Calculated properties

RbCu₂VS₄ (space group Ama2, #40), Tl-for-Rb substitution (Tl_Rb), 1 in 4
functional: HSE06
a: 7.506 Å
b-axis length: 18.53 Å
unit-cell parameter c: 5.442 Å
average bond length at the dopant site (19 nearest neighbors): 3.929 Å
volume change per atom: -0.618 %

Sr₂MgPd₄Si₃ (space group P4̄m2, #115), Ge-for-Si substitution (GeSi) (4-fold site), 1 in 12
functional: optB88-vdW
density of electronic states g(E) within roughly 0.4 eV on either side of the Fermi level: 0.519 states/eV per atom

Pb6S2SeTe3 (space group C2/m)
functional: PET-MAD-S 1.6 (machine-learned potential)
softest optical mode frequency at q = 0 (negative if unstable): 19.85 cm^-1

Y₄Sb₂PBi (space group P4/mmm, #123)
functional: N12-SX
calculated energy band gap: 0.00 eV

HfGaAl (space group P4/nmm), (100) surface, 7.7 Å film
functional: LDA
calculated energy band gap: 0.00 eV

V₃Ir₅ (space group Amm2, #38), Ag-for-Ir substitution (Ag_Ir) (site 2 of 3), 1 in 20
functional: r2SCAN
substitution energy E_sub: 1.98 eV

SrCu (space group Pnma, #62), neutral Sr self-interstitial (Srᵢ), 32-atom cell
functional: r2SCAN
largest displacement of a host atom: 3.678 Å

LaNi2GeSb (space group P4/nmm), (110) surface, 6.4 Å film
functional: r2SCAN
electron work function: 3.88 eV

(100) Cs₂PdTe₂ surface (space group Immm, #71), 8.1 Å film
functional: HISS
electron affinity (EA): 2.12 eV

Hg₂ZnSeTe₂ (space group P3m1, #156), neutral Se antisite on the Hg site (SeHg) (next to 4 Te), 24-atom cell
functional: TASK
net spin magnetization integrated over the cell: 2 μ_B
maximum atom-resolved spin moment: 0.580 μ_B

In3Al5N8 (space group Cm), Sn substituting for Al (site 4 of 5), 1 in 10
functional: RS-DDH
remark: doubtful
net spin magnetization integrated over the cell: 0.500 μ_B
maximum atom-resolved spin moment: 0.075 μ_B

SrCoO₆At (space group P312, #149), neutral H interstitial defect (Hᵢ), 27-atom cell
functional: r2SCAN
remark: doubtful
maximum atom-resolved spin moment: 0.712 μ_B

Mn₃CoFe₆Ni₆ (space group I4mm, #107)
functional: r2SCAN
ρ: 8.074 g/cm3
avg. NN distance rNN: 2.485 Å
a: 5.000 Å
unit-cell parameter c: 14.99 Å
mean separation ⟨d⟩ between manganese and its 12 closest neighbors: 2.556 Å
mean separation ⟨d⟩ between cobalt and its 12 closest neighbors: 2.541 Å

MgSb₂F₈ (space group C2/m, #12)
functional: N12-SX
remark: doubtful
CBM effective mass: 1.92 m₀

Sr₂Cu₃NiAs₄ (space group P4̄m2, #115), neutral As vacancy (VAs) (site 2 of 3), 30-atom cell, from the pure elements
functional: rev-vdW-DF2
remark: doubtful: it includes the strain energy of another functional's geometry
ΔEf: 0.71 eV

BaScZn2 (space group P4/mmm), (110) surface, 10.0 Å film
functional: r2SCAN
γ_surf: 0.66 J/m²